Computed values

We ran r²SCAN on HSE06 geometries on substitutional yttrium on the hafnium site next to substitutional tungsten on the hafnium site in monoclinic HfO2 in #14 (charge -1, spin 1, about C1 symmetry, nucleus: Hf with 7 O at 2.05 to 2.25 Å, 3.41 Å from the atom with the most spin) and found that its atomic spin population (Voronoi partitioning) is 0.006 electrons.
We ran DFT-PBEsol on Ru diffusion along the symmetrical [1-10] tilt boundary (Σ = 3, (111) boundary plane) in face-centred cubic Rh (remark: the same calculation in r2SCAN missed its lab check) and found that its migration energy of the Ru–vacancy pair on Rh sites along [1-10] is 2.11 eV and its migration energy of the Ru–vacancy pair on Rh sites along [11-2] is 2.11 eV.
When H diffusion along the coincidence-site-lattice interface between Rh(111) and β-Si3N4(0001) (25:3 lattice match, 30° rotation, strains of 2% and 2% in Si3N4) is calculated with DFT-PBEsol (remark: the same calculation in r2SCAN missed its lab check; an idealized interface), the ΔE_seg (reference: most stable solute site in bulk Rh, negative = segregation favored) is -0.61 eV.
We ran CCSD(T)//ωB97X-D3(BJ) on the gas-phase dissociation AlCl2(NEt2) → AlCl(NEt2) + Cl (remark: not checked against measurements) and found that its bond cleavage energy at 0 K is 5.12 eV.
When a vdW bilayer of In2S3 with α-In2Se3-type layers stacked AcBbA BcCaB and their four-coordinate sides in contact (anion sites in capitals, lowest plane first, at a biaxial strain of +2%) is calculated with DFT (LDA) (remark: not checked against measurements; a layer's own planes slip at some shifts, so it may keep its form only by symmetry), the van der Waals gap (distance between facing atomic planes) is 2.777 angstrom, the Δφ (electrostatic potential in vacuum, above minus below) is 32.4 mV, the ω_shear (rigid layers) is 17.2 1/cm, the interlayer breathing mode frequency in the rigid-layer approximation is 27.0 1/cm and the mean on-site electrostatic potential of the top layer with respect to that of the bottom layer is 30.6 mV.
We ran rev-vdW-DF2 on CH3CH2I* dissociation to CH2CH2I* + H* on O/Ru(0001) with 9.8 O atoms/nm² (cell cross-section 1.02 nm^2) (remark: this method missed its lab check on clean surfaces' barriers; the barrier may be too high, as the path starts above the reactants' lowest state; the clean surface's value is doubtful) and found that its ETS(covered) − ETS(clean), both relative to the gas phase is 1.33 eV.
When a Zn atom (bonded to 3 O and 1 H; to 4 O without the defect; 1.77 Å from the defect) at an O vacancy holding one H (charge +1; as H on metal; the missing O was bonded to 1 Ga and 3 Zn; nearest metals Ga at 1.7 Å, Zn at 2.0 Å, Zn at 2.1 Å, Zn at 2.6 Å and Zn at 3.4 Å) in amorphous 1:3:6 indium-gallium-zinc oxide is calculated with HSE06 on r²SCAN geometries (remark: such values missed their lab check; a learned potential made the glass; the sign means little, as η is near 1), the ⁶⁷Zn quadrupole coupling constant (C_Q) is -27.8 MHz.
We ran ωB97M-V//ωB97X-D3(BJ) on the gas-phase dissociative ionization e⁻ + GeMe3(NMe2) → GeMe3 + NMe2⁺ (rearranged) + 2 e⁻ (remark: not checked against measurements) and found that its Eth (thermochemical, 0 K) is 8.99 eV.
When the aqueous Si-Si bond oxidation reaction SiF3-SiH2F + H2O2 (cluster model of silicon) (with 3 extra water molecules treated explicitly, 1 mol L⁻¹ etchant, oxidation via a multistep mechanism) is calculated with r²SCAN-D4/SMD//B3LYP-D4 (remark: this method missed its lab check; the change with temperature is unreliable), the decadic logarithm of the Eyring–Polanyi rate per bond in s⁻¹ at 80 °C with etchant at 1 mol dm⁻³ is 8.9.
When bulk AlSb (F-43m) in which Ge substitutes for 6.25% of the Sb (N_Ge = 1.1×10²¹ cm⁻³) (neutral dopants in a periodic supercell, lattice constants fixed at the undoped r2SCAN+rVV10 values, without SOC) is calculated with HSE06 on r²SCAN geometries (remark: this method missed its lab check), the calculated band gap change of the undoped host at the same hole concentration in a jellium background is 0.010 eV, the optical effective mass of the undoped host with the same number of holes in a jellium background is 0.437 mₑ and the bare plasma energy of the undoped host with the same number of holes in jellium is 1.84 eV.
When a Ga atom (bonded to 4 O; 3.12 Å from the defect) at an O vacancy with two H 4.2 and 7.2 Å away (charge +2; as one H on metal and a hydroxyl; the missing O was bonded to 3 Ga; the metals nearest to the vacant site are Ga at 1.9 Å, Ga at 2.2 Å, Ga at 2.3 Å, Ga at 3.0 Å and Ga at 3.0 Å) in amorphous indium gallium oxide with an atomic In:Ga ratio of 1:5 is calculated with HSE06 on r²SCAN geometries (remark: such values missed their lab check; a learned potential made the glass), the ⁷¹Ga quadrupolar coupling constant C_Q is 20.8 MHz.
We ran B3LYP-D4/C-PCM on the first saddle point along the reaction coordinate for Ga–O cleavage by HF2⁻ in water (Ga2O3 modeled as a Ga(OH)F(H2O)-OGa(OH)2(H2O) cluster) (3 further explicit waters, etchant at 1 mol/L, a path on which the metal first binds the new group; at this point: Ga-F forms) and found that its imaginary-mode frequency νi (magnitude) is 62 1/cm and its angle between the forming bond and the leaving-group bond is 79 deg.
We ran r²SCAN+rVV10 on the reaction PH3(g) → PH2* + H* (dissociative adsorption; PH2 goes to the Ga atom and H to the As atom) at two bonded surface atoms (bare Ga and bare As) on clean GaAs(110), strained by −3.0% in its plane (1.27 nm² cell) (remark: this method missed its lab check on barriers) and found that its barrier height referenced to the adsorbed state is 1.47 eV, its apparent activation energy (TS relative to the separated reactants) is 0.67 eV and its ΔE‡_rev is 1.14 eV.
We ran transition-state theory with Eckart tunneling on ωB97M-V//ωB97X-D3(BJ) on the gas-phase insertion MoCp2Cl2 + SiH2 → Mo(SiH2Cl)Cp2Cl (remark: this method missed its lab check on rates; spin-contaminated; overstated, as the saddle lies below the reactants; may be far slower at low pressure) and found that its high-pressure-limit log₁₀(reaction efficiency per collision) at 100 °C is -2.5, its high-pressure-limit log₁₀(reaction efficiency per collision) at 200 °C is -3.1, its high-pressure-limit log₁₀(reaction efficiency per collision) at 300 °C is -3.5 and its high-pressure-limit log₁₀(reaction efficiency per collision) at 400 °C is -3.8.
We ran HISS on an O vacancy with two H inside, in non-crystalline Ga2O3 (remark: a learned potential made the glass; not checked against measurements) and found that its site-to-site standard deviation of the lowest single-hop barrier from two metal-bound H atoms to one metal-bound H and a hydroxyl group in charge state 0 is 0.33 eV.
When substitutional zinc on the iridium site in IrAl in #221 is calculated with DFT (r2SCAN), the Bader charge on Zn is -0.26 e, the local magnetic moment on Zn is 0 μB, the relaxation volume is 1.1 Å^3, the shortest Zn-Al interatomic distance is 2.59 angstrom and the shortest Zn-Ir interatomic distance is 2.98 angstrom.
When interstitially incorporated Na in amorphous MoN (starting positions at the largest voids, after relaxation, mean over sites) is calculated with RPBE on r²SCAN geometries (remark: not checked against measurements; a learned potential made the glass; the glass settled further at some sites), the E_sol (ref. bulk Na) is 0.45 eV.
When substitutional zinc on the gallium site next to substitutional cadmium on the gallium site in GaN (total spin moment of 2 μB in the 0 charge state and 1 μB in the -1 charge state) is calculated with HSE06 + one-dimensional multiphonon theory (remark: from an extrapolated curve; near or past the s-wave limit, so it only shows fast capture; such values missed their lab check badly, and real capture can be far faster), the direct non-radiative multiphonon capture cross-section for holes at 300 K, defect initially in charge state -1 is 1.8e-13 cm², the direct non-radiative multiphonon capture cross-section for holes at 150 K, defect initially in charge state -1 is 3.5e-13 cm², the direct non-radiative multiphonon capture cross-section for holes at 450 K, defect initially in charge state -1 is 1.1e-13 cm², the Cp (300 K, direct multiphonon capture, defect charge q = -1 before capture) is 1.8e-06 cm³/s and the thermal activation energy of σp near 300 K, hole capture by the defect in charge state -1 is -0.03 eV.
We ran hybrid DFT (HSE06) on Si substitutional at the Se site of freestanding single-layer 1T-HfSe2 (remark: such sites, shapes and spins missed their lab check) and found that its spin magnetic moment per supercell, charge state -2 is 0.0 μB, its d(Si–Hf) to the nearest neighbour at q = -2 is 2.55 angstrom and its net atomic charge of Si from Bader analysis, charge state -2 is -1.18 e.
We ran hybrid DFT (HSE06) on a V_N–O complex near the pseudomorphic Al0.25Ga0.75N/GaN(0001) interface (1.0 Å into the Al0.25Ga0.75N from interface 1, the Ga face, (0001), of GaN against Al0.25Ga0.75N) (remark: one site in one model; shallow levels aren't counted) and found that its stable charge state across the GaN band gap is 1 e.
We ran HISS on substitutional yttrium on the tin site in rutile SnO2 in #136 (total spin moment of 2 μB in the +1 charge state and 1 μB in the 0 charge state) and found that its configuration-coordinate difference ΔQ between the q = +1 and q = 0 equilibrium geometries is 3.66 amu^½ Å and its max. atomic displacement, +1/0 is 0.20 angstrom.
When the etch step (*Ge)(*GeF)(*Si)SiF → the surface without it + SiF2(g) (SiF2 leaving, with its neighbour's F; once the site has reacted with 1 F2) on bare Si0.5Ge0.5(100) with buckled dimers (p(2×2)) (supercell cross-section 1.22 nm²) is calculated with HSE06-D3(BJ)//r²SCAN+rVV10 (remark: r2SCAN+rVV10 missed its lab check on desorption; for the first to leave a perfect terrace; one random arrangement of the alloy), the energy change on reaction to the separated products is 3.39 eV and the desorption energy E_des of the volatile product is 0.70 eV.
When outward diffusion of Cl at the Al/Sc-terminated Al3Sc(111) surface (1.1 Cl atoms/nm², from its most stable site 2.15 to 4.3 Å deep to that on the surface) is calculated with r²SCAN+rVV10 on rescaled rev-vdW-DF2 geometries (remark: not checked against measurements; a host atom moved far off its site; the saddle leads to a state with a displaced host atom; not the effective barrier, as the route passes a lower minimum that would trap the atom), the ETS − EIS without zero-point energy is 0.14 eV.
We ran hybrid DFT (HSE06) on a copper interstitial defect next to substitutional gallium on the aluminum site in α-Al2O3 (charge +2, spin 1/2, about C1 symmetry, nucleus: O with 4 Al at 1.89 to 2.10 Å and 1 Cu at 2.00 Å, 2.0 Å from the atom with the most spin) and found that its atomic p spin population ρp (PAW sphere) is 0.036 electrons.